Simulation summary

Crystal, System, Functional, Remark, Result
amorphous In-Ga-Zn oxide (In:Ga:Zn = 1:2:1), "O atom (bonded to 1 Ga and 2 Zn; 2.89 Å from the defect) at an O vacancy (charge 0; the missing O was bonded to 1 In and 2 Ga; nearest metals Ga at 1.5 Å, Ga at 1.8 Å, In at 2.9 Å, In at 2.9 Å and Zn at 3.2 Å)", HSE06 on r2SCAN geometries, such values missed their lab check; a learned potential made the glass, quadrupole coupling C_Q of ¹⁷O 5.21 MHz
a-GaZnO (Ga:Zn = 1:1), "O atom (bonded to 2 Ga and 1 Zn at 1.83 to 1.98 Å), pristine, quenched model 7", r2SCAN with semicore states, such values missed their lab check; a learned potential made the glass, quadrupole coupling C_Q of ¹⁷O 5.55 MHz
amorphous In₂O₃ (a-In₂O₃), "O atom (bonded to 4 In; 3.92 Å from the defect) at an O vacancy holding one H (charge -1; as H on metal; the missing O was bonded to 4 In; nearest metals In at 1.9 Å, In at 2.2 Å, In at 2.4 Å, In at 2.4 Å and In at 3.4 Å)", DFT (r2SCAN), "such values missed their lab check; a learned potential made the glass; it may ionize in a larger cell; metals trap two of the electrons, and in HSE06 such forms are almost never as stable as charge +1; includes a lasting rearrangement of the glass; the sign means little, as η is near 1", quadrupole coupling C_Q of ¹⁷O 2.70 MHz; field-gradient asymmetry η 0.99
amorphous In-Ga-Zn oxide (In:Ga:Zn = 1:1:4), "O atom (bonded to 2 In and 2 Zn; 3.75 Å from the defect) at an O vacancy (charge 0; the missing O was bonded to 4 Zn; nearest metals Zn at 1.6 Å, Zn at 1.9 Å, Zn at 1.9 Å, Zn at 3.0 Å and In at 3.6 Å)", HSE06 on r2SCAN geometries, such values missed their lab check; a learned potential made the glass, quadrupole coupling C_Q of ¹⁷O -4.02 MHz
amorphous InGaZnO_x (In/Ga/Zn molar ratio 3/1/1), "O atom (bonded to 2 In, 1 Ga and 1 Zn at 1.86 to 2.53 Å), pristine, quenched model 7", LAK on r2SCAN geometries, such values missed their lab check; a learned potential made the glass, quadrupole coupling C_Q of ¹⁷O 2.11 MHz
a-GaZnO (Ga:Zn = 2:1), "O atom (bonded to 1 Ga and 3 Zn; 3.48 Å from the defect) at interstitial H (charge -1; as a hydroxyl; nearest metals Ga at 2.4 Å, Zn at 2.6 Å, Zn at 2.7 Å, Zn at 3.1 Å and Ga at 3.2 Å)", DFT (r2SCAN), such values missed their lab check; a learned potential made the glass; metals trap two of the electrons, quadrupole coupling C_Q of ¹⁷O -1.53 MHz; field-gradient asymmetry η 0.60
a-InZnO (In:Zn = 2:1), "O atom (bonded to 1 In and 2 Zn; 3.68 Å from the defect) at interstitial H (charge -1; as a hydroxyl; nearest metals In at 2.4 Å, In at 2.5 Å, In at 2.6 Å, Zn at 2.6 Å and In at 2.9 Å)", LAK on r2SCAN geometries, "such values missed their lab check; a learned potential made the glass; the structure isn't a minimum in HSE06; it may ionize in a larger cell; metals trap two of the electrons, and in HSE06 such forms are almost never as stable as charge +1; includes a lasting rearrangement of the glass", quadrupole coupling C_Q of ¹⁷O 5.31 MHz
a-InZnO (In:Zn = 1:1), "O atom (neighbours Zn at 2.02 Å (which has 5 O), Zn at 2.05 Å (5 O), In at 2.23 Å (5 O), In at 2.31 Å (6 O); 2.51 Å from the defect) at an O vacancy with one H 2.0 Å away (charge -1; as H on metal; the missing O was bonded to 3 In and 1 Zn; the metals nearest to the vacant site are Zn at 1.5 Å, In at 2.0 Å, In at 2.3 Å, In at 2.8 Å and In at 3.0 Å)", DFT (r2SCAN), "such values missed their lab check; a learned potential made the glass; it may ionize in a larger cell; metals trap two of the electrons, and in HSE06 such forms are almost never as stable as charge +1", quadrupole coupling C_Q of ¹⁷O 3.56 MHz; field-gradient asymmetry η 0.46
amorphous In-Ga oxide (In:Ga = 3:1), "O atom (bonded to 4 In; 3.66 Å from the defect) at interstitial H (charge +1; as a hydroxyl; nearest metals In at 2.4 Å, In at 2.4 Å, In at 2.8 Å, In at 2.9 Å and In at 2.9 Å)", DFT (r2SCAN), "such values missed their lab check; a learned potential made the glass; the sign means little, as η is near 1", quadrupole coupling C_Q of ¹⁷O -1.73 MHz; field-gradient asymmetry η 0.99
a-InGaO (In:Ga = 2:1), "O atom (bonded to 3 In and 1 Ga; 3.02 Å from the defect) at an O vacancy holding one H (charge -1; as H on metal; the missing O was bonded to 2 In and 1 Ga; nearest metals Ga at 1.6 Å, In at 1.9 Å, In at 2.4 Å, In at 3.1 Å and Ga at 3.1 Å)", HSE06 on r2SCAN geometries, "such values missed their lab check; a learned potential made the glass; metals trap two of the electrons, and in HSE06 such forms are almost never as stable as charge +1", quadrupole coupling C_Q of ¹⁷O -3.16 MHz
amorphous InGaZnO_x (In/Ga/Zn molar ratio 1/1/2), "O atom (bonded to 2 In, 1 Ga and 1 Zn; 2.93 Å from the defect) at an O vacancy (charge +2; the missing O was bonded to 2 In and 2 Zn; nearest metals Zn at 2.3 Å, In at 2.3 Å, In at 2.3 Å, Zn at 2.8 Å and Zn at 3.2 Å)", HSE06 on r2SCAN geometries, such values missed their lab check; a learned potential made the glass, quadrupole coupling C_Q of ¹⁷O -2.11 MHz
amorphous InGaZnO_x (In/Ga/Zn molar ratio 2/3/1), "O atom (bonded to 2 In and 1 Ga; 3.72 Å from the defect) at an O vacancy (charge +2; the missing O was bonded to 2 Ga and 1 Zn; nearest metals Ga at 1.7 Å, Ga at 2.3 Å, Zn at 2.5 Å, Ga at 3.4 Å and Zn at 3.7 Å)", HSE06 on r2SCAN geometries, such values missed their lab check; a learned potential made the glass; includes a lasting rearrangement of the glass, quadrupole coupling C_Q of ¹⁷O 5.06 MHz
a-GaZnO (Ga:Zn = 1:2), "O atom (bonded to 2 Ga and 1 Zn; to 2 Ga and 2 Zn without the defect; 2.67 Å from the defect) at interstitial H (charge -1; as a hydroxyl; nearest metals Zn at 2.5 Å, Zn at 2.6 Å, Ga at 2.7 Å, Zn at 2.7 Å and Ga at 2.7 Å)", LAK on r2SCAN geometries, "such values missed their lab check; a learned potential made the glass; metals trap two of the electrons, and in HSE06 such forms are almost never as stable as charge +1; includes a lasting rearrangement of the glass", quadrupole coupling C_Q of ¹⁷O -4.36 MHz
a-InGaZnO₄ at a low density of 5.24 g/cm³, "O atom (bonded to 1 In, 1 Ga and 1 Zn; 2.84 Å from the defect) at an O vacancy with one H 2.5 Å away (charge -1; as H on metal; the missing O was bonded to 1 In and 2 Zn; the metals nearest to the vacant site are Zn at 1.2 Å, In at 1.9 Å, Zn at 2.8 Å, Ga at 3.1 Å and Ga at 3.4 Å)", LAK on r2SCAN geometries, "such values missed their lab check; a learned potential made the glass; metals trap two of the electrons, and in HSE06 such forms are almost never as stable as charge +1", quadrupole coupling C_Q of ¹⁷O 4.50 MHz
a-InGaO (In:Ga = 1:2), "O atom (bonded to 2 In and 2 Ga; to 1 In and 2 Ga without the defect; 2.57 Å from the defect) at an O vacancy holding one H (charge -1; as H on metal; the missing O was bonded to 1 In and 3 Ga; nearest metals Ga at 1.7 Å, Ga at 1.9 Å, Ga at 2.2 Å, In at 2.5 Å and Ga at 3.4 Å)", DFT (r2SCAN), "such values missed their lab check; a learned potential made the glass; it may ionize in a larger cell; metals trap two of the electrons, and in HSE06 such forms are almost never as stable as charge +1", quadrupole coupling C_Q of ¹⁷O 2.20 MHz; field-gradient asymmetry η 0.66
amorphous In-Ga-Zn oxide (In:Ga:Zn = 10:1:1), "O atom (bonded to 4 In; 2.71 Å from the defect) at an O vacancy holding two H (charge 0; as two H on metals; the missing O was bonded to 2 In and 1 Ga; nearest metals In at 1.8 Å, In at 2.1 Å, Ga at 2.9 Å, In at 3.2 Å and In at 3.5 Å)", HSE06 on r2SCAN geometries, such values missed their lab check; a learned potential made the glass, quadrupole coupling C_Q of ¹⁷O -2.31 MHz